Calculations on the reaction AlH2(Me-amd)* → AlH(Me-amd)* + H* on Al-terminated Ni2Al3(10-11) (Me-amd: N,N'-dimethylacetamidinate) with rev-vdW-DF2 (remark: this method puts whole depositions too far uphill) yield a ΔE of reaction with adsorbates at infinite separation of 0.00 eV.
Calculations on the surface reaction cyclo[C(CH2CH3)CH(O)CHCHCH](ads) → EtCp(ads) + O(ads) on Rh(100) with rev-vdW-DF2 (remark: not checked against measurements) yield a ΔE of reaction with adsorbates at infinite separation of -0.76 eV.
With rev-vdW-DF2, we obtain for the reaction HfCp2Cl2* → Hf(cyclo[CCHCHCHCH])CpCl2* + H* on Hf/N-terminated HfN(100) (remark: this method puts whole depositions too far uphill) a ΔE of reaction with adsorbates at infinite separation of -1.71 eV.
With r²SCAN+rVV10, we obtain for the etch step (*Ge)(*GeH)GeI2 + I(g) → (*GeH)GeI3 + *Ge• (I• breaking the Ge-Ge back bond; once the site has reacted with 1 HI) on Ge(110), with one H on each top Ge atom (1.36 nm² cell) (remark: not checked against measurements; without the halogen atom's spin-orbit coupling) a reaction energy referenced to the separated reactants of -2.10 eV.
With RPBE//rev-vdW-DF2, we obtain for the reaction cyclo[CCCHCHCH]* → CHCHCHCC* on Al/Cu-terminated η2-CuAl(001) (axes b < c < a) (remark: not checked against measurements; the surface itself rearranges) a ΔE of reaction with adsorbates at infinite separation of 1.43 eV.
With optB88-vdW//rev-vdW-DF2, we obtain for I abstraction by adsorbed Al(CH3CH(CH2)CH3)2 from CuI* to form Al(CH3CH(CH2)CH3)2I* and Cu* over θ phase CuAl2(101) terminated by Al and Cu (remark: this method puts whole depositions too far uphill) a ΔE of reaction with adsorbates at infinite separation of 0.19 eV.
Calculations on the reaction Si2H6 → SiH3* + SiH3* (dissociative adsorption) on bare Al(111) (1.10 nm² cell) with r²SCAN+rVV10 (remark: not checked against measurements; other bonds change too) yield an energy of reaction, from isolated reactants to product of -0.14 eV.
With RPBE//r²SCAN+rVV10, we obtain for the reaction O-Mg(C5H5)* + N2H4 → O-Mg(NHNH2)* + CpH (co-reactant's ligand exchange; following O-H* + MgCp2 → O-Mg(C5H5)* + CpH; the grafted Mg is bonded to one O and one OH of the surface) on α-cristobalite SiO2(101) with a single-silanol density of 4.9 nm⁻² (computational cell spanning 1.63 nm^2) (remark: not checked against measurements; other bonds change too) an overall reaction energy ΔE (isolated reactants → isolated products) of 0.30 eV, an energy of reaction with all products still adsorbed, relative to the isolated reactants of 0.00 eV and a desorption energy of the gaseous byproduct of 0.31 eV.
With RPBE//rev-vdW-DF2, we obtain for NO* + * → N* + O* on Pt(111), with * a surface site (remark: not checked against measurements) a ΔE of reaction with adsorbates at infinite separation of 0.26 eV.
Calculations on the reaction N2H4* → NH2NH* + H* on Ir(111) precovered with 1.2 (EtCp) per nm² (1.61 nm² cell) with RPBE//rev-vdW-DF2 (remark: not checked against measurements) yield a ΔE of reaction with adsorbates at infinite separation of 0.18 eV.
Calculations on the etch step (*Ge)GeCl3 → *GeCl + GeCl2(g) (GeCl2 leaving; once the site has reacted with 2 HCl) on (2×1)-reconstructed Si0.5Ge0.5(100) surface with each dimer atom terminated by one chlorine atom (reactive Ge, pre-reaction bond lengths Cl 2.15, Cl 2.15, Cl 2.16, Ge 2.49 Å, 2.15 Å and 2.49 Å bonds broken, 1.22 nm² supercell) with HSE06-D3(BJ)//r²SCAN+rVV10 (remark: r2SCAN+rVV10 missed its lab check on desorption; includes the strain of a crowded layer; may include the relief of strain in an etched pit; one random arrangement of the alloy) yield a ΔE for the reaction giving separated products of 0.69 eV and a desorption energy E_des of the volatile product of 0.57 eV.
With RPBE//r²SCAN+rVV10, we obtain for the etch step (*Si)2(*SiH)Si• + XeF2(g) → (*Si)2(*SiH)SiF + XeF(g) (the dangling bond taking F from XeF2) on Si(100)-(2×1), with one H on each dimer atom (1.18 nm² cell) (remark: not checked against measurements; other bonds change too) an overall reaction energy (isolated reactants to isolated products) of -2.99 eV, a reaction energy ΔE_r (free reactants to adsorbed products, desorption excluded) of -5.44 eV and a desorption energy E_des of the volatile product of 2.45 eV.
Calculations on the reaction Al(N(CH3)2)2(CH3)* → Al(N(CH3)2)(CH3)* + N(CH3)2* on Al-terminated Al3Ti(110) precovered with 8.6 C per nm² (1.4 nm² cell) with rev-vdW-DF2 (remark: this method puts whole depositions too far uphill; the surface itself rearranges; the layer rearranges into a lower form than its reference; the layer has a lower arrangement that the search missed; may include a further rebuilding of the surface) yield a ΔE of reaction with adsorbates at infinite separation of -0.22 eV.
With rev-vdW-DF2//r²SCAN+rVV10, we obtain for the etch step SF4(g) → 3 F (each on 1 Si) + SF (on 1 N), with the surface's Si-N parted, and Si-N and Si-N formed (SF4 breaking its S-F bond) on bare β-Si3N4(0001) (1.50 nm² cell) (remark: not checked against measurements; the surface is metastable, as it has a lower form) a ΔE_rxn from isolated reactants to product of -7.84 eV.
With RPBE//rev-vdW-DF2, we obtain for Si3H8* → SiH3SiH2* + SiH3* on silicon-terminated C54-TiSi2(111) with 1.7 preadsorbed C6H6/nm² (periodic surface cell of 1.82 square nanometres) (remark: not checked against measurements; a pose with a barely broken bond is lower; an adsorbed state may be short-lived; it may split as it lands) a ΔE of reaction with adsorbates at infinite separation of -0.34 eV.
Calculations on the reaction Mg-O + HF → Mg-F + H-O of one molecule with one Mg-O bond in amorphous MgAl2O4 (at one 2.09 Å bond picked as typical, with the attacked Mg bonded to 4 O, and the leaving O to 2 Al and 2 Mg at angles of 84°, 102° and 129° to the bond) with r²SCAN+rVV10 (remark: this method missed its lab check on reaction energies; a learned potential made the glass; other bonds change too; the search is unsure in glasses with a metal; the molecule falls apart with no barrier) yield a net reaction energy E_rxn (reference: molecule in vacuum and empty glass matrix, negative values favorable) of -0.94 eV.